DFT results

| crystal | space group | system | method | remark | theoretical energy band gap [eV] |
|---|---|---|---|---|---|
| Ti3Ru3GeSi2 | P-62m, No. 189 | - | r2SCAN+SOC | - | 0.0 |
| SOF2 | P2_1/c, No. 14 | at p = 1 GPa | DD-PBE0 | - | 9.4 |
| C8H9N3O2Se2 | P-1, No. 2 | in the unit cell of C8H9N3O2S2 | HSE06+D3(BJ) | - | 3.3 |
| HfSn2Te6 | C2/m, No. 12 | - | HSE06+D3(BJ) | - | 0.0 |
| Nb2MoAu2 | I4/mmm, No. 139 | - | MS-PBEl | - | 0.0 |
| RuTi2O6 | P312, No. 149 | +1.5% biaxial strain parallel to (0001), zero out-of-plane strain | mBEEF | - | 0.0 |
| CrMn2Co | Fm-3m, No. 225 | - | HSE | doubtful | 0.0 |
| WMoIr2Ru4 | Amm2, No. 38 | - | MGGAC | - | 0.0 |